DFT results

Within r²SCAN, LiLu2AgMg8S12 [C2] (temperature: 450) is found to have a κ$_{ph}$ ∥ c (450 K, BTE, r2SCAN) of 1.11 W/(m K).